DFT results

formula & space group & functional & remark & ΔH$_{mix}$ relative to Rb$_{2}$NaInF$_{6}$ (Fm$\bar{3}$m) and K$_{2}$NaInF$_{6}$ (Fm$\bar{3}$m) [meV per atom] \\
\hline
KRbNaInF$_{6}$ & F$\bar{4}$3m & PET-MAD-S 1.6 (machine-learned potential) & doubtful: the cell and its end members may not have kept one structure & 1.223 \\